Simulation summary

r²SCAN run on InAlAsSb (space group P3m1), neutral In-on-As antisite (next to 1 Al and 3 In), 32-atom cell, from the pure elements (remark: doubtful) finished: formation energy = 2.29 eV
mBEEF run on IrCu (space group Fddd) finished: density of states within about 0.4 eV of the Fermi level = 0.881 states/eV per atom
BEEF-vdW run on RbSO2H (space group C2/m), neutral O vacancy (site 2 of 3), 40-atom cell finished: calculated widest gap near the Fermi level = 3.321 eV, calculated gap between filled and empty levels = 3.321 eV
SG4 run on LaAu4Ga3 (space group P4/mmm), Pb substituting for Ga (5-fold site), 1 in 12 finished: density of states within about 0.4 eV of the Fermi level = 0.436 states/eV per atom
PBEsol run on UPAs (space group P4/nmm), (100) face, 7.6 Å film finished: mean distance to the nearest neighbour = 2.663 Å, distance between the film's outermost nuclei = 5.928 Å, shortest distance between two atoms = 2.600 Å
HISS run on PdS (space group P42/mmc), (101) face, 15.1 Å film finished: ionization energy = 6.51 eV
r2SCAN+D3(BJ) run on SrV2O6 (space group C2/m), Ag incorporated on the Sr sublattice, 1 in 6 finished: net spin moment of the cell = 1 μB, largest spin moment on one atom = 0.428 μB
PBEsol run on Ga3AlP3As (space group Pmm2), Pb incorporated on the Al sublattice, 1 in 4 finished: substitution energy = 2.38 eV
HSE12 run on Mn5Ga6 (space group Immm), (001) face, 11.8 Å film (remark: doubtful: it includes the strain energy of another functional's geometry) finished: surface energy = 0.56 J/m2
r²SCAN run on Pt2AuCu (space group P63/mmc), (11-20) face, 4.1 Å film (remark: doubtful) finished: density of states within about 0.2 eV of the Fermi level = 1.069 states/eV per atom
r2SCAN+SOC run on Sc2Zr2BiAs (space group I4mm) finished: density of states within about 0.4 eV of the Fermi level = 0.834 states/eV per atom
TM run on TaWSe3Te (space group P3m1), Sb substituting for Ta (next to 3 Se and 3 Te), 1 in 8 (remark: doubtful: the cells may differ in a second way, such as a distortion that only some of them made, so their differences needn't come from the stated change) finished: density of states within about 0.4 eV of the Fermi level = 0.348 states/eV per atom
PBEsol+DMFT run on Ni4CuIn (space group F-43m) (remark: not the ground state) finished: largest lasting moment of a d shell in the paramagnet = 0.152 μB, largest instantaneous moment of a d shell = 1.001 μB
MACE-MPA-0 (machine-learned potential) run on Ru4CoIr7 (space group C2) finished: volume = 14.0 Å³/atom
PBEsol run on Heusler alloy TiRu2Ge, (110) face, 10.6 Å film finished: density of states within about 0.2 eV of the Fermi level = 0.489 states/eV per atom
BEEF-vdW run on CuV2F12 (space group P-1), sheet, 1 layer finished: ionization energy = 8.49 eV